Calculations on Sn5Ge4 (C2/m, No. 12) with DFT (r2SCAN) yield a volume per atom of 29.5 Å^3/atom.